MgZnO2 [Pmc21], interstitial P, an ordered alloy | r²SCAN with HSE06 band edges (remark: a lower state may be missing; an unsure finite-size correction; the host's gap may be too narrow) | charge-state transition level (3+/+) referenced to the VBM: 2.42 eV | charge-state transition level (3+/+) under the CBM: 1.44 eV